Simulation summary

Crystal  Space group  Case  Method  Remark  Result
sapphire (Al2O3)  -  Ag interstitial, q = 0, S = 1/2, approximately C3 symmetry  DD-PBE0 on HSE06 geometries  this charge is never the stable one  spin population summed over all Ag atoms 0.18 electrons; spin population summed over all Al atoms 0.35 electrons; spin population summed over all O atoms 0.46 electrons
excess bromine atom in a-Ta36Si14N50  -  in one cell, at the highest saddle of the easiest endless path, with nearby atoms Si 2.30, Ta 2.48, N 2.53, Ta 2.60, N 2.63, Ta 2.70, Ta 3.01 Å away, without zero-point energy  DFT (r2SCAN)  not checked against measurements; a most stable site has a host atom moved to another place, and a lower one may have been missed; for H in metallic glasses such barriers are mostly above the measured ones; a learned potential made the glass  diffusion energy barrier 4.67 eV
ceria (CeO2)  Fm-3m  substitutional Sc impurity at the Ce site, total spin moment of 1 μB in the 0 charge state and 0 μB in the -1 charge state  DD-r2SCAN + one-dimensional multiphonon theory with HSE06 coupling  from an extrapolated curve; such values missed their lab check badly, and real capture can be far faster  direct multiphonon electron capture cross-section at room temperature, charge state 0 4.1e-20 cm²
one Cl atom on free-standing monolayer h-BN with a single B vacancy whose 3 rim atoms are replaced by O  -  at the transition state for passing through  HSE06-D3(BJ) on r2SCAN+rVV10 geometries  bonds of the sheet break open  total spin moment Ms 1 μB; computed Eg at Γ (71-atom periodic sheet) 2.79 eV